DFT-LDA gives HgTeS2 (C2/m) a calculated electronic band gap of 0.41 eV.